First-principles data

## LaScAl2O6 in I-42m
GGA-PBEsol results
electron effective mass: 1.32 m_0

## Bi₂SbS₃ in P-3m1, under 1.5 GPa pressure
PET-OMat-S (machine-learned potential) results
volume: 24.0 A^3/atom

## anti-NiAs-type NbN, under biaxial strain of +1% in the (0001) plane
PBEsol+SOC results
DOS near EF (about ±0.2 eV): 0.221 states/eV per atom
average vF: 4.507 10⁵ m/s

## GaAlP2 in Cm, +2.4% uniaxial strain along [010]
PBEsol+D3 results
mh* (harmonic average over directions): 0.351 m_0

## Al₄PAs₃ in Pmm2, under biaxial strain of +3% in the (001) plane
GFN1-xTB (tight binding) results
E(ε) − E(0): 9.246 meV/atom
average in-plane stress (σxx + σyy)/2 (tensile > 0): 2.182 GPa

## PtRb₂H₄ in I4/mmm, in the unit cell of K₂PtH₄
GGA-PBE results
calculated energy gap: 2.62 eV

## CuAu-ordered AlGaN₂, [001] axis strained by +3%, remaining dimensions unchanged
GGA-PBE results
remark: without LO-TO splitting
top zone-centre optical mode: 653 1/cm

## TiWS₂Se₂ in P-6m2
GFN1-xTB (tight binding) results
volume: 17.6 A^3/atom

## MgZnO2 in Pmn21
GGA-PBE results
length of lattice vector a: 3.302 Å
b: 5.673 Å
c: 5.243 Å
density ρ: 4.115 g/cc
mean nearest-neighbour distance: 1.990 Å
d_min(O–first shell): 1.985 Å

## orthorhombic MgGeN₂
PBE+D3(BJ) results
volume: 12.0 A^3/atom

## Zn6SSe5 in P3m1
AM05 results
minimum optical phonon frequency ω_min at the Γ point (imaginary modes negative): 33.53 1/cm

## Bi₄Mn₂CaBa in P4mm
GGA-PBEsol results
remark: not the ground state; doubtful
DOS near EF (about ±0.2 eV): 0.669 states/eV per atom

## MoZrN₂ in P-3m1
GGA-PBEsol results
length of lattice vector a: 2.938 Å
c: 5.808 Å
density ρ: 8.228 g/cc
mean nearest-neighbour distance: 2.207 Å

## Cd3CS in Pmmm
SevenNet-l3i5 (machine-learned potential) results
remark: without LO-TO splitting
top zone-centre optical mode: 653 1/cm

## Y6ScInN8 in C2/m, +2.25% uniaxial strain along [001]
PET-OMat-S (machine-learned potential) results
volume: 14.3 A^3/atom

## Ag₄ScKO₄ in I-4m2, under 5 GPa pressure
mBJ results
electron effective mass: 0.55 m_0

## SnSiO₄ in I-4, under biaxial strain of +1% in the (110) plane
WC results
volume: 18.2 A^3/atom

## Ni₇CoSi₃Ge in Pm
GGA-PBEsol results
DOS near EF (about ±0.4 eV): 0.439 states/eV per atom

## TiHf₂ZrSe₈ in C222
MACE-MPA-0 (machine-learned potential) results
remark: without LO-TO splitting
top zone-centre optical mode: 202 1/cm

## Cd2HgTe3 in P3m1
GGA-PBEsol results
volume: 34.4 A^3/atom

## MoZr2N3 in P-3m1
DFT-LDA results
DOS near EF (about ±0.2 eV): 0.490 states/eV per atom

## MoPbS₂Se₂ in Cm
r2SCAN meta-GGA results
DOS near EF (about ±0.2 eV): 0.390 states/eV per atom

## AgCo₄Rh in P-6, under biaxial strain of +3% in the (10-10) plane
MACE-MPA-0 (machine-learned potential) results
volume: 13.3 A^3/atom

## Pb₂Se₂VO₈Cl in P2₁, [010], [100] shear strain component = +2.25%
PET-OMat-S (machine-learned potential) results
E(ε) − E(0): 0.667 meV/atom
τ: 0.555 GPa

## β-FeP4 in C2/c, -4.5% biaxial strain in the (001) plane
GGA-PBEsol results
mh* (harmonic average over directions): 2.241 m_0
average in-plane stress (σxx + σyy)/2 (tensile > 0): -23.20 GPa

## GaBN2 in P3m1
DFT-LDA results
remark: doubtful: it includes the strain energy of another functional's geometry
formation energy from the elements: -0.67 eV/atom

## ZnMgSiO₄ in Imma, +1.6% biaxial strain in (001), no Poisson relaxation
PW91 results
calculated minimum direct band gap: 2.851 eV

## HfTiS2Se2, sheet
GGA-PBE results
length of lattice vector a: 3.601 Å
b: 6.230 Å
mean nearest-neighbour distance: 2.509 Å
thickness d from the bottommost to the topmost atom: 3.028 Å
d_min(Se–first shell): 2.575 Å
longest Se bond length in the first coordination shell: 2.684 Å

## K in Im-3m
GGA-PBEsol results
density ρ: 0.918 g/cc
mean nearest-neighbour distance: 4.512 Å
length of lattice vector a: 5.210 Å
average K-site bond length (8 nearest neighbors): 4.512 Å
experiment: density = 870 kg/m³ (bcc, 293 K), a = 5.225 Å (bcc, 0 K)

## Zn₂CdMg₂O₅ in R3m, -1.5% uniaxial deformation along [0001]
r2SCAN meta-GGA results
calculated energy gap: 1.07 eV

## AlInAsP in Pmm2, under biaxial strain of -1% in the (001) plane
PET-MAD-S 1.6 (machine-learned potential) results
E(ε) − E(0): 1.557 meV/atom
average in-plane stress (σxx + σyy)/2 (tensile > 0): -1.006 GPa

## Na₆O₂BrI in P4/mmm, under biaxial strain of +1% in the (100) plane
GGA-PBE results
volume: 20.7 A^3/atom